According to DFT-r2SCAN, a (11-3)-oriented surface of Ti2Pd5 (C2/c, No. 15) has a work function φ of 4.48 eV.